Simulation summary

DFT (r2SCAN) run on FeSr2H6 in Fm-3m (remark: without LO-TO splitting) finished: highest phonon wavenumber at q = 0 (without LO–TO splitting) = 1657 cm⁻¹
DFT (PBEsol) run on InScO3 in R32 (remark: without LO-TO splitting) finished: highest phonon wavenumber at q = 0 (without LO–TO splitting) = 611 cm⁻¹
MACE-MPA-0 (machine-learned potential) run on Nb2PbLi2O7 in I4/mmm (remark: without LO-TO splitting) finished: highest phonon wavenumber at q = 0 (without LO–TO splitting) = 762 cm⁻¹
DFT (PBEsol) run on CdLu in Pm-3m, with the lattice vectors of SmCd (remark: without LO-TO splitting) finished: highest phonon wavenumber at q = 0 (without LO–TO splitting) = 81 cm⁻¹